orthorhombic Ti3VIn2 [Amm2, #38]
functional: AM05
remark: doubtful: it includes the strain energy of another functional's geometry
ΔE_mix vs. I4/mmm V2In and I4/mmm Ti2In: 51.69 meV/atom

orthorhombic TiV3In2 [Amm2, #38]
functional: RPA@PBEsol
remark: doubtful: it includes the strain energy of another functional's geometry
ΔE_mix vs. I4/mmm V2In and I4/mmm Ti2In: 34.92 meV/atom